Calculated properties

Within DFT-LDA, PtCuTe4 in P2/m is found to have a density of states within about 0.4 eV of the Fermi level of 0.504 states/eV per atom. Within rVV10, a Si substitutional on Sb (Si_{Sb}) in monoclinic SbAsTe₃ in C2/m, #12 (1 in 6) is found to have a density of states within about 0.4 eV of the Fermi level of 0.302 states/eV per atom. Within TASK, a neutral Cs interstitial (Csᵢ) in orthorhombic CsGaH₄ in Pnma, #62 (48-atom cell) (remark: doubtful) is found to have a net spin moment of the cell of 1.003 μB. Within PBEsol+D3(BJ), an As substitutional on S (As_{S}) in tetragonal Cu₂InBS₄ in I4̄, #82 (1 in 20) (remark: doubtful: the moment doesn't fit the electron count, so bands are partly filled on this k-mesh) is found to have a calculated widest gap near the Fermi level of 0.878 eV and a calculated gap between filled and empty levels of 0.000 eV. Within DFT (PBEsol), the (100) tetragonal Rh₂CoSb surface in I4/mmm, #139 (3.9 Å film) is found to have a density of states within about 0.2 eV of the Fermi level of 1.405 states/eV per atom, a spin polarisation near the Fermi level of -36.89 % and a largest spin moment on one atom of 1.610 μB. Within r2SCAN meta-GGA, orthorhombic MgNi₂O₄ in Cmcm, #63 is found to have a lattice constant a of 2.856 Å, a lattice constant b of 9.325 Å and a lattice constant c of 9.264 Å. the (112̄0) rhombohedral In₅NAs₃Sb surface in R3m, #160 (4.2 Å film) was studied in SG4 (remark: doubtful: it includes the strain energy of another functional's geometry), where its surface energy equals 0.3 J/m². the (110) tetragonal Co₃GaAl₂ surface in P4/mmm, #123 (8.0 Å film) was studied in HSE06 hybrid DFT, where its calculated band gap equals 0.0 eV.